Computed values

crystal & symmetry & method & remark & result \\
\hline
PdPtBr₄ & Pc & HSE & - & calculated VBM–CBM gap 2.17 eV \\
RuNiCuAl & P4mm & r²SCAN & doubtful: it includes the strain energy of another functional's geometry & heat of formation -0.22 eV/atom \\